We ran r2SCAN+SOC on Zn substituting for Cu in CaYCuTe3 (Cmcm) (1 in 6) and found that its computed largest spacing between adjacent energy levels near the Fermi level is 0.700 eV and its computed energy gap between occupied and unoccupied states is 0.000 eV.
When Ge substituting for Cd in MgCdZn2O4 (I-4) (1 in 5) is calculated with HSE12s, the computed largest spacing between adjacent energy levels near the Fermi level is 2.572 eV and the computed energy gap between occupied and unoccupied states is 0.000 eV.
We ran GGA-PBEsol on B substituting for C (site 1 of 3) in EuH2C2O6 (Amm2) (1 in 8) and found that its computed largest spacing between adjacent energy levels near the Fermi level is 2.157 eV and its computed energy gap between occupied and unoccupied states is 0.000 eV.
When Hf substituting for Cu in chalcopyrite CuBSe2 (I-42d) (1 in 8) is calculated with HSE (remark: doubtful: the moment doesn't fit the electron count, so bands are partly filled on this k-mesh), the computed largest spacing between adjacent energy levels near the Fermi level is 1.351 eV, the computed energy gap between occupied and unoccupied states is 0.000 eV, the net spin magnetization integrated over the cell is 1.25 μ_B and the largest local magnetic moment (spin contribution) is 0.663 μ_B.